Simulation summary

Compound, System, Method, Remark, "H binding energy (positive if bound) relative to interstitial H 5.1 Å into GaN, Fermi level at the GaN VBM [eV]", "Dissociation energy to interstitial H 5.1 Å inside the GaN, Fermi level at the middle of the GaN band gap [eV]"
F on N's site with added H near the interface of Al2O3 on GaN(0001), "0.4 Å into the GaN from interface 1, the Ga face, (0001), of GaN against Al2O3", r²SCAN, one site in one model; not checked against measurements, 0.50, 0.83